First-principles data

PET-OMat-S+D3(BJ) (machine-learned potential) gives cubic O3Y2 ((001) plane strained biaxially by -0.5%) an E_strain of 0.503 meV per atom and a mean in-plane stress (negative in compression) of -1.093 GPa.

PET-OMAD-S (machine-learned potential) gives GeSi (Imm2) ((100) plane strained biaxially by -0.75%) an E_strain of 1.276 meV per atom and a mean in-plane stress (negative in compression) of -1.253 GPa.

r2SCAN meta-GGA predicts that Au4Br2ClN3 (C2) (+1.5% [100] uniaxial strain) has an E_strain of 0.699 meV per atom and a uniaxial stress (tension positive) of 0.759 GPa.

PET-OMat-S (machine-learned potential) gives cubic Br6K2Os (-2% [001] uniaxial strain) an E_strain of 0.398 meV per atom and a uniaxial stress (tension positive) of -0.189 GPa.

DFT (PBEsol) gives Pb4Se5Sn (R-3m) (under biaxial strain of +1% in the (0001) plane, other dimensions fixed) an E_strain of 1.951 meV per atom and a mean in-plane stress (negative in compression) of 1.137 GPa.

DFT-LDA predicts that a sheet of ScSbSe2Te (+1% biaxial strain in its plane) has an E_strain of 1.352 meV per atom and an average in-plane stress (tensile positive) of 0.919 N/m.

PET-OMat-S (machine-learned potential) predicts that AuHf2 (I4/mmm) (under biaxial strain of +4.5% in the (001) plane, other dimensions fixed) has an E_strain of 65.31 meV per atom and a mean in-plane stress (negative in compression) of 10.37 GPa.

MEAM (force field) gives AlN (+1% [0001] uniaxial strain) an E_strain of 0.791 meV per atom and a uniaxial stress (tension positive) of 2.464 GPa.

Tersoff (force field) predicts that GeSi7 (P-4m2) (under biaxial strain of -3% in the (001) plane, other dimensions fixed) has an E_strain of 25.98 meV per atom and a mean in-plane stress (negative in compression) of -7.268 GPa.

DFT (PBEsol) predicts that Al2GaInO6 (Cm) ((100) plane strained biaxially by +1.5%) has an E_strain of 3.826 meV per atom and a mean in-plane stress (negative in compression) of 3.883 GPa.

MACE-MPA-0+D3(BJ) (machine-learned potential) gives HfPtS2Se2 (P2/m) (+1.12% [001]/[010] shear strain) an E_strain of 0.205 meV per atom and a τ of 0.272 GPa.

PET-OMat-S (machine-learned potential) gives HfN3NbZr (P-3m1) ((0001) plane strained biaxially by -3%) an E_strain of 22.77 meV per atom and a mean in-plane stress (negative in compression) of -10.92 GPa.